platinum at the (11-22)[1-100] symmetric tilt grain boundary in hcp ruthenium (substitutional at the most open Ru site, one solute per 0.95 nm²) was studied in r2SCAN (remark: this method missed its lab check), where its segregation energy from a substitutional site in bulk Ru (negative if bound) equals -0.19 eV.